Within r2SCAN meta-GGA, the (11-20) surface of ZnTeF6 (R-3) (ending in 2 F over F) is found to have a directionally averaged tensile surface stress of 0.5 N/m.
Within r2SCAN meta-GGA, the (100) surface of LaMnSiN (P4/nmm) (ending in LaMnSiN over LaMnSiN) is found to have a directionally averaged tensile surface stress of 0.0 N/m.
Within r2SCAN meta-GGA, the (100) surface of EuAl2 (Fd-3m) (ending in half a plane of Al over Eu) is found to have a directionally averaged tensile surface stress of 0.8 N/m.
the BaGa4Se7(010) surface (Pc, monoclinic) (terminated by half a plane of Se, with BaGaSe beneath) was studied in r2SCAN+rVV10, where its directionally averaged tensile surface stress equals 0.4 N/m.
the rock-salt YP(100) surface (YP-terminated, with YP beneath) was studied in r2SCAN meta-GGA, where its directionally averaged tensile surface stress equals 1.5 N/m.
the Ag7ZnF12(23-52) surface (R-3, rhombohedral) (terminated by F (out of Ag3ZnF4), with F, F, Ag2F2, Ag3ZnF3 (out of Ag3ZnF4) and Ag2F2 beneath) was studied in r2SCAN meta-GGA, where its directionally averaged tensile surface stress equals 0.1 N/m.
the Sc2RuIn(101) surface (P4/mmm, tetragonal) (terminated by half a plane of Ru, with Sc beneath) was studied in r2SCAN meta-GGA, where its directionally averaged tensile surface stress equals 0.8 N/m.
the Sr2AgCuO4(100) surface (P4/mmm, tetragonal) (terminated by half a plane of SrAg, with 2 O beneath) was studied in r2SCAN meta-GGA, where its directionally averaged tensile surface stress equals -0.2 N/m.
Within r2SCAN meta-GGA, the L10 MnGa(100) surface (P4/mmm, tetragonal) (terminated by half a plane of Ga, with Mn beneath) is found to have a directionally averaged tensile surface stress of 0.9 N/m.
Within r2SCAN+rVV10, the LaZnSbS(10-14) surface (R-3m, rhombohedral) (ZnS-terminated, with LaSb beneath) is found to have a directionally averaged tensile surface stress of 1.0 N/m.
the Nb2FeB2(201) surface (P4/mbm, tetragonal) (B-terminated, with Nb beneath) was studied in r2SCAN meta-GGA, where its directionally averaged tensile surface stress equals 3.3 N/m.
Within r2SCAN+rVV10, the AgAuTe4(010) surface (P2/c, monoclinic) (Ag-terminated, with 2 Te beneath) is found to have a directionally averaged tensile surface stress of 0.0 N/m.
the AuInO2(01-12) surface (R-3m, rhombohedral) (O-terminated, with AuIn beneath) was studied in r2SCAN meta-GGA, where its directionally averaged tensile surface stress equals 1.2 N/m.
the CrB-type HfPt(021) surface (Pt-terminated, with Hf beneath) was studied in r2SCAN meta-GGA, where its directionally averaged tensile surface stress equals 0.6 N/m.
the double perovskite La2ZnTiO6(10-1) surface (O-terminated, with O and O beneath) was studied in r2SCAN meta-GGA, where its directionally averaged tensile surface stress equals 2.4 N/m.
the Heusler Pd2TiSn(111) surface (Fm-3m, cubic) (terminated by half a plane of Sn, with Pd beneath) was studied in r2SCAN meta-GGA, where its directionally averaged tensile surface stress equals 2.4 N/m.